Simulation summary

r2SCAN meta-GGA gives an O atom (bonded to 4 Zn; 3.08 Å from the defect) at interstitial H (charge -1; as H on metal; nearest metals Zn at 1.6 Å, Zn at 2.7 Å, Zn at 2.8 Å, Zn at 3.0 Å and Zn at 3.2 Å) in amorphous Ga-Zn oxide (Ga:Zn = 1:5) (remark: not checked against measurements; a learned potential made the glass; usually not the lowest form at this charge; includes a lasting rearrangement of the glass; without the cell's charged background, about 0.2 eV higher per unit of positive charge; with the core hole its sign may differ) an O 1s binding energy shift without final-state effects, relative to the O average in the defect-free film of -0.28 eV and an initial-state ΔBE(O 1s) vs. the same atom without the defect of -0.24 eV.

transition-state theory on HSE06-D3(BJ)//r2SCAN+rVV10 gives RuO4 adsorbed on a full inhibitor layer of methanesulfonic acid (bound by MeSO3H + OH* → CH3SO3* + H2O; 3.4 per nm²), less one molecule per cell, on amorphous SiO2 with 4.1×10¹⁴ OH/cm² (cell footprint 1.45 nm², gas pressure set to 10 Pa) (remark: not checked against measurements; one patch of a glass that a learned potential made; the slab has a lower form; with estimated vibrations) a log10 of the equilibrium site occupancy (fraction of sites) by the intact molecule at 250 °C, neglecting reactions of -6.1.